Simulation summary

r2SCAN+rVV10 gives La-substituted polar orthorhombic HfO$_{2}$ with La on 6.25% of cation sites and 1.56% of the O sites vacant to compensate it (biaxially strained (-2%) (001) film, single Hf$_{30}$La$_{2}$O$_{63}$ SQS, coherent polarization reversal through the tetragonal structure) (remark: not checked against measurements; the tetragonal structure is distorted) a ferroelectric switching barrier of 80.8 meV per formula unit, an E$_{reversed}$ − E$_{initial}$ (dopants fixed in place) of 54.3 meV per formula unit and a ½ΔP on switching, c-axis component of 52.8 μC/cm².